Simulation summary

NbN [Fm-3m], relaxed [111] tensile loading at a fixed hydrostatic pressure of −2 GPa, stress and strain measured from equilibrium at that pressure
functional: r2SCAN
remark: in r2SCAN the structure is unstable, or nearly so, even before it's strained
minimum Nb–N distance at maximum stress among atoms that are neighbors in the unstrained crystal: 2.52 angstrom
longest Nb-N distance at maximum stress among pairs that are neighbours in the undeformed lattice: 2.52 angstrom